Calculated properties

crystal, space group, system, theory, remark, result, measured
orthorhombic Hf3Pt2CuInSn2, #44, point defect Vac_Cu (q = 0), DFT (r2SCAN), -, vacancy-induced change in total magnetic moment 0.00 μB, -
orthorhombic Th3GeSi4, #43, -, hybrid DFT (HSE06), -, density 8.24 g/cm3, -
tetragonal Ca13Cd4O17, #123, "ion: Cu, by: interstitial, directions: 1", "r2SCAN (on a learned potential's structures, which DFT didn't relax again where its forces were small, with any size correction from that potential's own relaxations)", -, "E_m (Cu_i, lowest-barrier path) 2.92 eV", -
Zr5Si2SbO, Cmcm, -, DFT (r2SCAN), -, V/N 17.8 Å³/atom, -
monoclinic Y2GeO5 (yttrium oxyorthogermanate), #15, -, hybrid DFT (HSE06), -, computed direct band gap 5.80 eV; density 4.60 g/cm3; E_hull (compound itself excluded from the hull) -12 meV atom⁻¹, Y2GeO5 (phase not stated): density 4.83 g/cm³
chalcopyrite CdSnP2, I-42d, (213) surface, DFT (r2SCAN), may be polar, surface energy γ 0.83 J/m^2, -
orthorhombic BaPaTaO6, #33, -, DFT (r2SCAN), -, shear modulus G 52 GPa; elastic modulus 135 GPa, -
cubic Cs2LiSbCl6, #225, -, r2SCAN+rVV10, -, density 3.57 g/cm3; E_hull (compound itself excluded from the hull) -3 meV atom⁻¹; cohesive energy E_c 3.23 eV/atom, -
monoclinic PdSe2O5 (100), #15, -, the study of adsorption in HSE06 (starting from r2SCAN+rVV10's structures), -, ΔE_H* (HSE06) 0.43 eV, -
rhombohedral PdSnTe (11-23), #146, -, DFT (r2SCAN), -, surface energy γ 0.75 J/m^2, -
CdP2O6N2H6, P3, -, r2SCAN+D4, -, density 3.12 g/cm3; E_hull (compound itself excluded from the hull) 12 meV atom⁻¹, -
monoclinic GaAlO3, #12, -, DFT (r2SCAN), -, density 4.86 g/cm3; E_hull (compound itself excluded from the hull) 13 meV atom⁻¹; cohesive energy E_c 5.68 eV/atom, -
orthorhombic CaO3, #41, -, "the study of doping limits (r2SCAN, against HSE06's band edges)", -, p-type doping limit relative to the valence band maximum -0.75 eV, -
rhombohedral TlHoO2, #166, -, DFT (r2SCAN), 4f moments left out, net magnetization 0.00 Bohr magnetons per atom, -
TiTaAuB, Cmcm, (010) surface, DFT (r2SCAN), -, "r2SCAN E_ads(H2O, molecular) -0.28 eV", -
monoclinic Cs3Lu2Sc7Te12, #12, -, r2SCAN+rVV10, -, bulk modulus 44 GPa, -
tetragonal SrLaAlO4 (strontium lanthanum aluminate), #107, -, G0W0 with spin-orbit coupling, -, computed band gap E_g 5.46 eV, -
orthorhombic ScAlO3 (scandium aluminate), #62, (100) facet, DFT (r2SCAN), -, electron affinity E_ea calculated with a semilocal XC functional 2.20 eV; ionization potential (semilocal DFT) 7.58 eV, -
triclinic Sr7Mg5Si8O28, #1, -, DFT (r2SCAN), -, optical dielectric constant 2.70; lowest optical phonon frequency at Γ 59 cm^-1; maximum zone-center phonon frequency with LO-TO splitting 1092 cm^-1, -
orthorhombic Ca4TlN, #63, point defect Vac_N (q = 0), r2SCAN+rVV10, -, vacancy-induced change in total magnetic moment -2.87 μB, -
LuBeAlO4, Pnma, -, a fit to the RPA's screening (on r2SCAN's bands), -, inverse range of the dielectric screening 1.47 Å⁻¹, -
monoclinic La4Ni3O12, #12, -, DFT (r2SCAN), -, shear modulus G 63 GPa; elastic modulus 166 GPa, -
HfZr2CN2, Immm, (001) surface, DFT (r2SCAN), -, workfunction 2.42 eV, -
tetragonal Y3Si2, #127, -, DFT (r2SCAN), -, bulk modulus 79 GPa, -